When a free-standing (100) slab of tetragonal (P42/nmc) Hf$_{0.5}$Zr$_{0.5}$O$_{2}$ with 8 cation layers (orientation given for a 3.6 Å × 3.6 Å × 5.2 Å cell, alternating hafnium and zirconium planes, 1×2 lateral cell, bare surfaces) is calculated with one-shot HSE06 on r2SCAN+rVV10 orbitals and geometries (remark: not checked against measurements; it may have no barrier to the lower form; only metastable; the k-mesh can miss a band edge), the electron affinity (from the bulk band edge, face with the higher vacuum level) is 1.80 eV and the electron affinity (from the bulk band edge, face with the lower vacuum level) is 1.43 eV.
We ran one-shot HSE06 on r2SCAN+rVV10 orbitals and geometries on an isolated slab with 8 metal-atom layers built from bulk ferroelectric Pca21 HfO$_{2}$ in the (001) orientation (polarization along the c axis, (1×2) surface cell, 1 O²⁻ added to the positive side and 1 removed from the negative side per 52 Å²) (remark: not checked against measurements; the k-mesh can miss a band edge) and found that its electron affinity (polarization's negative face) is 3.32 eV.
We ran one-shot HSE06 on r2SCAN+rVV10 orbitals and geometries on a vacuum-separated ZrO$_{2}$ (211) slab containing 5 cation planes and constructed from the antipolar orthorhombic structure (space group Pbca) (Miller indices referred to a 10.1 × 5.3 × 5.1 Å cell, NH substituted for O, 4 per 91 Å² surface cell on each side) (remark: not checked against measurements; sensitive to the arrangement of H; the k-mesh can miss a band edge) and found that its electron affinity (from the bulk band edge, mean of both faces) is 1.75 eV.
We ran one-shot HSE06 on r2SCAN+rVV10 orbitals and geometries on the 8-cation-layer unsupported (100) slab of anatase TiO$_{2}$ (space group I41/amd) (2 by 1 cell, top and bottom faces each with 3 × (peroxidic O added) per 72 Å² cell) (remark: not checked against measurements; one-shot gaps come out too wide in this compound; the k-mesh can miss a band edge) and found that its electron affinity (from the bulk band edge, mean of both faces) is 4.29 eV.